DFT results

Os8Al (I4/mmm)
functional: PBEsol
mass density: 20.20 g/cm^3
mean nearest-neighbour distance: 2.574 Å
lattice parameter along the a axis: 9.554 Å
lattice constant c: 2.790 Å
mean distance between the Os site and its first-shell neighbors: 2.763 Å

YInOTe2 (P4/nmm), on the lattice of YInOSe2
functional: r2SCAN
mean nearest-neighbour distance: 2.534 Å
mean distance between the Te site and its first-shell neighbors: 2.796 Å

GeSn2Se2Te (Fmm2)
functional: PET-OMat-S (machine-learned potential)
ΔEf: -0.3 eV/atom

NpN (Fm-3m)
functional: PBEsol
lattice parameter along the a axis: 4.796 Å
mass density: 15.12 g/cm^3
mean nearest-neighbour distance: 2.398 Å
shortest interatomic distance involving Np: 2.398 Å
experiment: a = 4.9 Å (rock-salt, 300 K), density 14.19 g/cm³ (cubic)

sodium lithium copper fluoride NaLiCuF6 (P-31c)
functional: WC
net magnetic moment μ: 0.1 μB/atom

intermetallic Fe3Zn (R-3m)
functional: PET-OMat-S (machine-learned potential)
lowest Γ-point phonon frequency excluding acoustic modes (imaginary reported as negative): 100.5 cm^-1

AgCuHgGeTe4 (C2), ordered, space group C2
functional: PBEsol
theoretical bandgap energy: 0.0 eV

barium copper bromide Ba2CuBr6 (I4/mmm)
functional: SevenNet-0 (machine-learned potential)
stiffness matrix element C11: 36.01 GPa
stiffness matrix element C12: 25.22 GPa
stiffness matrix element C13: 22.78 GPa
stiffness matrix element C33: 33.53 GPa
stiffness matrix element C44: -8.08 GPa